Simulation summary

reduced-density amorphous InGaZnO4 (ρ = 5.53 g cm⁻³), O atom (bonded to 1 In, 1 Ga and 2 Zn; 2.67 Å from the defect) at an O vacancy holding one H (charge +1; as H on metal; the missing O was bonded to 3 In and 1 Zn; nearest metals In at 1.8 Å, In at 2.5 Å, In at 2.8 Å, In at 2.9 Å and Zn at 3.0 Å) / HSE06 on r2SCAN geometries (remark: such values missed their lab check; a learned potential made the glass) / quadrupole coupling C_Q of ¹⁷O 3.69 MHz